Task: estimate the PBE result for a neutral Ag-site vacancy (VAg) (site 4 of 4) in Ag6InSn (Pmm2, #25) (periodic cell with 32 atoms).
Answer: density of states within about 0.4 eV of the Fermi level 0.316 states/eV per atom